With r2SCAN with HSE06 band edges, we obtain for the Pt_i defect in cubic yttrium oxide (remark: a lower state may be missing; spin-orbit coupling matters here, and is left out; less sure for a partly filled d or f shell; a charge may not be stable; the carriers may be the host's own; the host's gap may be too narrow) an ε(2-/3-) − E_v of 5.57 eV and an E_c − ε(2-/3-) of 0.09 eV. Calculations on C on O's site in monoclinic HfO2 (P21/c) (on the O site with 3 Hf neighbours at a mean 2.08 Å, net spin 1 μB at charge +1 and 0 μB at charge 0, in a metastable form at charge 0) with HISS (remark: it has rearranged away from the named sites; one charge is never the lowest (negative U); this method missed its lab check) yield an ε(1+/0) − E_v of 4.16 eV and an E_c − ε(1+/0) of 2.42 eV. With r2SCAN+rVV10, we obtain for substitutional defect Re_W in an unsupported WSi2N4 sheet one monolayer thick (remark: depends on the cell's size; such values missed their lab check) an ε(1+/0) − E_v of 1.64 eV, an E_c − ε(1+/0) of 0.60 eV and a position of the +1/0 defect transition level relative to E_vac of -3.58 eV. Calculations on the B_Ge defect in alpha-germanium selenide with G0W0 from r2SCAN + r2SCAN+rVV10 relaxation energies (remark: not converged with the cell's size; not checked against measurements) yield an ε(1+/1-) − E_v of 1.06 eV.